Simulation summary

LDA predicts that Ru incorporated on the Ir sublattice in IrSr3LiO6 (space group R-3c) (on 1 of 4 sublattice sites) has a near-Fermi-level density of states (DOS, window half-width ≈ 0.4 eV) of 0.550 states/eV per atom, a spin polarization near EF of -11.05 %, a total magnetization of the cell of 3.033 μB and a maximum spin magnetic moment on a single atom of 0.787 μB.
HSE12 gives the neutral N self-interstitial in WZrN (space group P4/nmm) (24-atom supercell) a near-Fermi-level density of states (DOS, window half-width ≈ 0.4 eV) of 0.443 states/eV per atom.
N12 predicts that AlIn2 (space group Fddd) (remark: doubtful) has a near-Fermi-level density of states (DOS, window half-width ≈ 0.4 eV) of 0.409 states/eV per atom.
mBEEF gives the neutral Sc self-interstitial in Sc4SbTe3 (space group Cmmm) (32-atom supercell) a near-Fermi-level density of states (DOS, window half-width ≈ 0.4 eV) of 0.672 states/eV per atom.